DFT results

Calculations on BaSrHf₂O₆ (space group P4/mmm) (+2% strain along [110], no Poisson relaxation) with PBE yield a CBM effective mass of 0.49 m₀.